[PBEsol] wurtzite AlN in P6₃mc, No. 186, molybdenum hopping between interstitial positions, path: the lowest for long-range travel within one plane, charge +2 (remark: the supercell may bias an open shell's anisotropy; not checked against measurements): ∂Em/∂ε_biax in the (001) plane, tensile strain positive = 83 meV/%, min. dE_m/dε over orientations (uniaxial stress ∥ [100], tensile ε > 0) = -23 meV/%, maximum strain derivative of the migration barrier over orientations, uniaxial stress along [100] (tensile strain positive) = 57 meV/%
[PBEsol on rescaled r2SCAN geometries] Cu in Fm3̄m, No. 225, Ru–Ru solute pair (both atoms on Cu lattice sites), 108-atom host supercell (remark: the same calculation in r2SCAN missed its lab check on indium's pairs in Cu and Ag; the interaction reaches far, so further shells and periodic images may matter): E_bind for the most energetically favourable geometry found (positive if bound) = 0.318 eV
[r2SCAN+rVV10] NF₃ on amorphous Si₃N₄ bearing NH₂ and NH at 4.3 and 4.3 per nm², respectively, intact molecule, surface coverage 0.86 nm^-2 (remark: one small patch, and a learned potential made the glass; the surface is metastable, as it has a lower form; at best metastable, as a reacted form is lower in r2SCAN+rVV10): sum of the net atomic Bader charges over the adsorbate = -0.04 e, adsorption-induced vacuum level shift = 0.10 eV
[r²SCAN] bixbyite In₂O₃, substitutional rhodium on the indium site, 0 charge state, on the 6-fold coordinated In site (In–O = 2.18 Å): O Bader charge (mean of 6 atoms, 2.1 Å from defect centre) = -1.18 e, In Bader charge (mean of 6 atoms, 3.3 Å from defect centre) = 1.92 e, In Bader charge (mean of 3 atoms, 3.8 Å from defect centre) = 1.93 e
[transition-state theory with Eckart tunneling on PBE0-D3(BJ)//ωB97X-D3(BJ)] gas-phase protolysis MoH2Cp2 + HI → MoHCp2I + H2 (remark: the same calculation in ωB97M-V missed its lab check on rates): base-10 logarithm of the limiting high-pressure rate constant k∞ in cm³ molecule⁻¹ s⁻¹ at 100 °C = -22.6, base-10 logarithm of the limiting high-pressure rate constant k∞ in cm³ molecule⁻¹ s⁻¹ at 200 °C = -20.6, base-10 logarithm of the limiting high-pressure rate constant k∞ in cm³ molecule⁻¹ s⁻¹ at 300 °C = -19.2, base-10 logarithm of the limiting high-pressure rate constant k∞ in cm³ molecule⁻¹ s⁻¹ at 400 °C = -18.2
[harmonic transition-state theory on r2SCAN+rVV10//rev-vdW-DF2] SiHI₃* dissociation into SiI₃* and H* on the Si-terminated C49-TiSi₂(021) surface (a < c < b) (remark: the same calculation in rev-vdW-DF2 missed its lab check on barriers; the surface itself rearranges; an adsorbate has partly split): log10(k_rev/s⁻¹) at 300 °C, per site at unit coverages = 1.8
[r2SCAN ΔSCF on r2SCAN+rVV10 geometries] pristine Al(111), surface Al atom (bonded to 9 Al, and to Si of the adsorbate; 0.2 Å above the adsorbate-free surface's top heavy atom) beside reacted SiCl4 (split into Cl3Si (on Al) and Cl (on Al)), 0.91 nm⁻² coverage (remark: its lab check passed, but had no case like this; other products may be lower): binding energy of the Al 2p3/2 photoemission line (zero at the Fermi level, calibrated using one measured line) = 72.58 eV, Al 2p3/2 binding energy shift relative to the substrate peak = -0.07 eV, ΔBE_initial(Al 2p3/2) vs. substrate peak = -0.09 eV, Al 2p3/2 core-level shift from the substrate line (final-state part only) = 0.02 eV
[RPBE//rev-vdW-DF2] CCCC(ads) → 2 C2(ads) on CoAl(110) with Al/Co termination: reaction barrier measured from the adsorbed reactant = 1.64 eV